Computed values

TiGeO₄ (No. 13), Nb substituting for Ti, site fraction 1/4 / SCAN+rVV10 / calculated widest gap in the density of states around EF 2.841 eV / calculated electronic gap between occupied and empty levels 0.000 eV